First-principles data

hafnium(IV) carbide (P6$_3$mc, #186) by GGA-PBEsol => ΔH$_f$ -0.4 eV/atom [experiment: HfC (Fm-3m): formation enthalpy = -230.1 kJ/mol (298 K)]
AlScGaInO$_6$ (R3, #146) by optB88-vdW (remark: doubtful: it includes the strain energy of another functional's geometry) => ΔH$_f$ -2.7 eV/atom